With r²SCAN, we obtain for Ca4In5Sn2 (space group P2/m) a formation energy of -0.47 eV/atom. Calculations on hexagonal ordered W0.5Mo0.5Rh3 (space group P-6m2) with r²SCAN yield a formation energy of -0.27 eV/atom. Calculations on MgCo6AsP3 (space group P-6m2) with r²SCAN yield a formation energy of -0.41 eV/atom. With r²SCAN, we obtain for monoclinic ZnRh2La2 (space group C2/c) a formation energy of -0.72 eV/atom. Calculations on hexagonal In3Cu2Y3 (space group P-62m) with r²SCAN yield a formation energy of -0.48 eV/atom. Calculations on triclinic C17H21N (space group P-1) with r²SCAN+rVV10 yield a formation energy of -0.05 eV/atom. Calculations on tetragonal Pt5MnGe (space group P4/mmm) with r²SCAN yield a formation energy of -0.48 eV/atom. With r²SCAN+U, we obtain for trigonal NpGaAcO6 (space group P312) a formation energy of -2.96 eV/atom. With r²SCAN, we obtain for monoclinic ReCu3Br2F6 (space group C2/m) a formation energy of -1.49 eV/atom. With r²SCAN, we obtain for monoclinic Y3LuS4 (space group C2/m) a formation energy of -2.21 eV/atom. With r²SCAN+rVV10, we obtain for Na2CeThTe4 (space group P2/m) a formation energy of -1.43 eV/atom. Calculations on orthorhombic SnZn2Mg6 (space group Immm) with r²SCAN yield a formation energy of -0.07 eV/atom. Calculations on tetragonal SnCa4Te5 (space group I4/mmm) with r²SCAN+rVV10 yield a formation energy of -1.59 eV/atom. Calculations on tetragonal AlAu2Pd5 (space group I4/mmm) with r²SCAN yield a formation energy of -0.37 eV/atom. With r²SCAN+rVV10, we obtain for monoclinic NbTeI3 (space group P2/c) a formation energy of -0.55 eV/atom. With r²SCAN, we obtain for orthorhombic Ga9Co3Tb2 (space group Cmcm) a formation energy of -0.47 eV/atom. With r²SCAN, we obtain for monoclinic SnIn5 (space group C2/m) a formation energy of 0.02 eV/atom. With r²SCAN+rVV10, we obtain for trigonal SnGaInF6 (space group P3m1) a formation energy of -2.49 eV/atom. With r²SCAN, we obtain for hexagonal InPdTb (space group P-62m) a formation energy of -0.92 eV/atom. With r²SCAN+rVV10, we obtain for triclinic C9H8O4S (space group P-1) a formation energy of -0.40 eV/atom. Calculations on tetragonal PdYB4 (space group I4/mmm) with r²SCAN yield a formation energy of -0.57 eV/atom. Calculations on BaCa3Mg4 (space group P4/mmm) with r²SCAN yield a formation energy of -0.05 eV/atom. With r²SCAN, we obtain for orthorhombic NbLaSr2N4 (space group Pmn2_1) a formation energy of -1.33 eV/atom. Calculations on triclinic C12H10O2 (space group P-1) with r²SCAN+rVV10 yield a formation energy of -0.16 eV/atom. Calculations on CeZn3As3 (space group Ama2) with r²SCAN yield a formation energy of -0.69 eV/atom. Calculations on monoclinic PtCd2K3O6 (space group C2/m) with r²SCAN yield a formation energy of -1.25 eV/atom. Calculations on orthorhombic Au6TiY (space group Pmm2) with r²SCAN yield a formation energy of -0.54 eV/atom. Calculations on LiAsF6·H2O (space group Imma) with r²SCAN yield a formation energy of -2.17 eV/atom. Calculations on monoclinic Cs2H3PO8Se (space group P2_1/c) with r²SCAN yield a formation energy of -1.61 eV/atom. Calculations on tetragonal AuPdCs5O2 (space group P4/mmm) with r²SCAN+rVV10 yield a formation energy of -0.79 eV/atom. With r²SCAN+rVV10, we obtain for rhombohedral PtSrCl6 (space group R-3m) a formation energy of -1.48 eV/atom. Calculations on CaNi6Si4 (space group P-6m2) with r²SCAN yield a formation energy of -0.58 eV/atom.